* A-lanthanum oxide, oxygen divacancy (V(O)–V(O)), charge +1, spin 1/2, on the O site with 6 La at a mean 2.73 Å and the O site with 4 La at a mean 2.39 Å, about Cs symmetry, nucleus: La with 6 O at 2.33 to 2.74 Å, 6.94 Å from the atom with the most spin: HSE06 (remark: hardly checked against measurements for such a metal; the orbital term is left out, and may be large; the isotropic part lacks core polarization) isotropic HFCC for lanthanum-139 82.1 MHz, b(¹³⁹La) (A∥ = a_iso + 2b) 14.6 MHz